Calculated properties

At the HSE06 on r²SCAN geometries level, an In atom (bonded to 6 O; 3.54 Å from the defect) at interstitial H (charge -1; as a hydroxyl; nearest metals Zn at 2.4 Å, Ga at 2.6 Å, In at 2.6 Å, In at 2.9 Å and Zn at 3.2 Å) in glassy InGaZnO4 (remark: such values missed their lab check, which had only other elements; a learned potential made the glass; it may ionize in a larger cell; metals trap two of the electrons, and in HSE06 such forms are almost never as stable as charge +1; includes a lasting rearrangement of the glass) shows a C_Q(¹¹⁵In) of -162 MHz.